First-principles data

InSiO$_{3}$ (P$\bar{3}$1m, no. 162), for T = 300 K
functional: r2SCAN
κ$_{lat}$ (a axis): 29 W/(m K)
phonon thermal conductivity along b: 29 W/(m K)
LTC along the c-axis: 19 W/(m K)

MnCoNd$_{2}$O$_{6}$ (P2$_{1}$/c, no. 14)
functional: r²SCAN+U
root-mean-square displacement of neodymium atoms along a at 298 K: 0.069 Å
root-mean-square displacement of neodymium atoms along b at 298 K: 0.070 Å
298 K rms displacement ⟨u_c²⟩^(1/2) of neodymium atoms: 0.068 Å
root-mean-square displacement of cobalt atoms along a at 298 K: 0.062 Å
root-mean-square displacement of cobalt atoms along b at 298 K: 0.064 Å
298 K rms displacement ⟨u_c²⟩^(1/2) of cobalt atoms: 0.064 Å

ScAs$_{3}$S$_{6}$ (P2$_{1}$/m, no. 11)
functional: r²SCAN+rVV10 and r²SCAN
strongest IR peak position: 242 1/cm
intensity of the strongest IR band: 1222 km/mol
summed IR intensity ΣI_IR: 6262 km/mol
highest polar LO phonon frequency: 393 1/cm

CsV3O8 (P21/m), holes
functional: r²SCAN with spin–orbit coupling
remark: The holes are so heavy that they may hop rather than move in bands, which the calculation assumes
Seebeck coefficient at 900 K and a carrier concentration of 1e+18 cm⁻³: 838 μV/K
Seebeck coefficient at 900 K and a carrier concentration of 1e+19 cm⁻³: 640 μV/K
Seebeck coefficient at 900 K and a carrier concentration of 1e+20 cm⁻³: 441 μV/K
Seebeck coefficient at 900 K and a carrier concentration of 1e+21 cm⁻³: 242 μV/K